Computed values

Crystal, Symmetry, Theory, "Spin polarisation of the current, negative for the minority spin [%]", Lowest plasma frequency of any direction [eV], Highest plasma frequency of any direction [eV], Resistivity times mean free path [10⁻¹⁶ Ω m²], "Resistivity times mean free path, along the best axis [10⁻¹⁶ Ω m²]", "Resistivity times mean free path, along the worst axis [10⁻¹⁶ Ω m²]"
Co2TiGa, Fm-3m, DFT (r2SCAN), 0.00, 3.79, 3.79, 18.1, 18.1, 18.1
Cu2PtGa, P4/mmm, DFT (r2SCAN), 0.00, 5.78, 7.54, 8.5, 8.1, 9.7
L12 ScIr3, Pm-3m, DFT (r2SCAN), 0.00, 6.28, 6.28, 6.3, 6.3, 6.3
Heusler Co2NbAl, Fm-3m, DFT (r2SCAN), 100, 3.03, 3.03, 25.9, 25.9, 25.9
LuHfIr2, P4/mmm, DFT (r2SCAN), 0.00, 3.42, 6.96, 13.5, 7.4, 22.8
LaNi2Al3, P6/mmm, DFT (r2SCAN), 0.00, 4.79, 4.97, 11.3, 10.9, 12.3
Co2Ge, Pnma, DFT (r2SCAN), 42, 2.81, 3.74, 15.7, 11.7, 21.5
HfIrZn, Pnma, DFT (r2SCAN), 0.00, 2.28, 5.01, 19.3, 10.8, 45.5
ThCu2Al5, Immm, DFT (r2SCAN), 0.00, 4.09, 4.45, 17.3, 16.4, 18.9
LaCo8Si5, I4/mcm, DFT (r2SCAN), 95, 1.90, 2.28, 29.4, 26.6, 37.4
U2ScNi9, R3m, DFT (r2SCAN), 0.00, 1.02, 1.07, 43.0, 41.1, 47.5
NiAl5, I4/mcm, DFT (r2SCAN), 0.00, 3.88, 5.47, 18.6, 13.0, 23.8
Ni5IrGa2, Pbam, DFT (r2SCAN), 13, 3.27, 3.87, 13.2, 10.6, 15.0
UCoAl4, P-62m, DFT (r2SCAN), 0.00, 1.41, 1.82, 38.6, 28.2, 47.4
Ni2Si, Pnma, DFT (r2SCAN), 0.00, 4.16, 4.51, 11.6, 10.5, 12.9
ScFe6Al6, Immm, DFT (r2SCAN), 26, 2.29, 4.75, 18.0, 9.7, 33.6